Simulation summary

WC run on chalcopyrite-type CuPN₂, -2.4% uniaxial strain along [001], other dimensions held finished: electron effective mass m* = 0.40 m0
AM05 run on Li₄CuCl₅ (space group R3m, #160) finished: electron effective mass m* = 0.51 m0
vdW-DF-cx run on C₄H₄Cl₂ (space group P1̄, #2), at 6 GPa finished: electron effective mass m* = 0.78 m0
LDA run on Pb6SSe4Te (space group P3m1) (remark: doubtful) finished: electron effective mass m* = 0.13 m0
rVV10 run on C₁₆H₄F₆P₂Se₂ (space group P1̄, #2) finished: electron effective mass m* = 3.72 m0
rev-vdW-DF2 run on Ga₅Al₃Se₇S (space group P3m1, #156), at 1 GPa finished: electron effective mass m* = 0.19 m0
rSCAN run on GaAlSTeSe (space group P1, #1), -1% biaxial strain in the (100) plane finished: electron effective mass m* = 0.32 m0
rVV10 run on C4H4N8 (space group P21/c) finished: electron effective mass m* = 1.67 m0
PBEsol run on alpha-BiFeO₃, +3.6% shear strain between [0001] and [11-20] (remark: doubtful) finished: electron effective mass m* = 4.11 m0
HSE06 run on scheelite-type ZrGeO₄ finished: electron effective mass m* = 0.98 m0
r2SCAN+rVV10 run on Ge4Sb2Se7 (space group R-3m) finished: electron effective mass m* = 0.17 m0
PBEsol run on Ge (space group P4₃2₁2, #96), -0.5% biaxial strain in the (001) plane finished: electron effective mass m* = 0.08 m0 [experimental value: unstrained Ge (Fd-3m): electron mass = 0.082 m_e (light electrons (smaller of two masses))]
WC run on Ge₂MgSSe₂ (space group P3̄m1, #164) finished: electron effective mass m* = 0.15 m0
rSCAN run on SrS (space group Pm3̄m, #221), at 1.5 GPa finished: electron effective mass m* = 0.36 m0
PBEsol run on ZnN₆ (space group C2, #5), -3% biaxial strain in the (001) plane (remark: doubtful) finished: electron effective mass m* = 0.98 m0
LDA run on TeI₄ (space group I4₁/amd, #141), +0.75% uniaxial strain along [001] finished: electron effective mass m* = 1.18 m0
r2SCAN run on Li₃NbS₂Se₂ (space group Cc, #9), Cc order with 67% unlike pairs finished: electron effective mass m* = 1.76 m0
HSE06 run on Cu₂CdSiS₂Se₂ (space group C2, #5) finished: electron effective mass m* = 0.18 m0
TASK run on MgMoN2 (space group P63/mmc) finished: electron effective mass m* = 0.56 m0
MS2 run on AlSbSe (space group P2₁/m, #11), on the lattice of AlAsSe finished: electron effective mass m* = 0.57 m0
LDA run on SnSi3O6 (space group R3) finished: electron effective mass m* = 1.28 m0
r2SCAN run on SrAgAuSiTe₃Se (space group P1, #1) finished: electron effective mass m* = 0.42 m0
r2SCAN run on Hg₃Zn₅S₆Se₂ (space group P3m1, #156) (remark: doubtful: the gap is so narrow that the bands may be inverted) finished: electron effective mass m* = 0.08 m0
PBEsol run on GaAl₆NAs₆ (space group Cm, #8) (remark: doubtful: the gap is so narrow that the bands may be inverted) finished: electron effective mass m* = 0.10 m0
rVV10 run on C₁₆H₈N₂ (space group P1̄, #2), at 2 GPa finished: electron effective mass m* = 1.71 m0
PBEsol run on Rb₂ScSbS₄ (space group P2/m, #10) finished: electron effective mass m* = 0.75 m0
MGGAC run on As₄Se₂S₃ (space group C2/c, #15), -2.4% uniaxial strain along [100] finished: electron effective mass m* = 0.58 m0
PBEsol run on BaCaZr2O6 (space group Amm2) finished: electron effective mass m* = 0.74 m0
rSCAN run on HgGa₂S₂Se₂ (space group P1, #1) finished: electron effective mass m* = 0.17 m0
r2SCAN run on SrYF₅ (space group Immm, #71) finished: electron effective mass m* = 0.63 m0
mTASK run on Rb₂SiH₆ (space group Fm3̄m, #225), -2% biaxial strain in the (111) plane finished: electron effective mass m* = 0.48 m0
r2SCAN+D4 run on CsRb3P2Br10 (space group Pmm2) (remark: doubtful) finished: electron effective mass m* = 0.64 m0